Simulation summary

Calculations on Ag2BrCl (P4/mmm) with GFN1-xTB (tight binding) yield a θD from the mean sound velocity of 144.6 K.

With DFT (r2SCAN), we obtain for Nb2CSi (P-6m2) a θD from the mean sound velocity of 458.7 K.

Calculations on gallium arsenide (+4.5% biaxial strain parallel to (001)) with DFT (PBEsol) yield a θD from the mean sound velocity of 319.0 K. Experiment gives unstrained GaAs (F-43m) a Debye temperature of 344 K (0 K).

Calculations on Na4HCl3 (Pm-3m) with DFT (PBEsol) yield a θD from the mean sound velocity of 335.7 K.